| Crystal | Space group | Case | Theory | Remark | Formation energy [eV per atom] |
|---|---|---|---|---|---|
| rhombohedral Zr2Hf2CN3 | R3m | - | r2SCAN+rVV10 | doubtful: it includes the strain energy of another functional's geometry | -1.9 |
| orthorhombic Co5RuZrGe6 | Cmm2 | - | PBE | doubtful: it includes the strain energy of another functional's geometry | -0.3 |
| orthorhombic CrGaRbO4 | Imm2 | - | PBE+U | - | -2.1 |
| rhombohedral SnGeSe2 | R-3m | - | PBEsol | - | -0.3 |
| In2B4N5As | P3m1 | - | MACE-MPA-0 (machine-learned potential) | doubtful: it includes the strain energy of another functional's geometry | -0.2 |
| monoclinic PbZn2As | Pm | - | PBE | - | 0.1 |
| monoclinic Zn4Cd3CuO8 | Cm | - | PBEsol | - | -1.1 |
| monoclinic NiCo2PtSi4 | Pm | - | PBEsol | doubtful: it includes the strain energy of another functional's geometry | -0.7 |
| cubic Sn3Ge5 | P-43m | - | r2SCAN | doubtful: it includes the strain energy of another functional's geometry | 0.0 |
| GeSiCSn | P3m1 | - | PBE | - | 0.4 |
| tetragonal Al2Ni | I4/mmm | - | PET-OMat-S (machine-learned potential) | - | -0.4 |
| tetragonal TiAl2SrO6 | P4/mmm | - | LDA | doubtful: it includes the strain energy of another functional's geometry | -3.2 |
| Mo3S5Se | - | isolated sheet | PW91 | doubtful: it includes the strain energy of another functional's geometry | -0.9 |
| SnAu3 | I4/mmm | - | PBEsol | - | -0.1 |
| trigonal PbAg2SbI | P3m1 | - | r2SCAN+rVV10 | - | -0.2 |
| orthorhombic Mo5W3N8 | Pmm2 | Pmm2 atomic arrangement with 31% mixed pairs | AM05 | doubtful: it includes the strain energy of another functional's geometry | -0.7 |